First-principles data

formula  system  method  remark  initial-state O 1s binding-energy shift (relative to its element's mean in the defect-free film) [eV]  initial-state O 1s binding-energy shift (relative to the same atom without the defect) [eV]
In-Zn-O in the amorphous phase (In:Zn at. ratio 5:1)  O atom (bonded to 3 In; to 4 In without the defect; 3.72 Å from the defect) at interstitial H (charge -1; as H on metal; nearest metals In at 1.8 Å, In at 2.3 Å, In at 2.4 Å, In at 3.6 Å and In at 3.7 Å)  DFT (r2SCAN)  not checked against measurements; a learned potential made the glass; usually not the lowest form at this charge; includes a lasting rearrangement of the glass; without the cell's charged background, about 0.2 eV higher per unit of positive charge; with the core hole its sign may differ  0.25  -0.23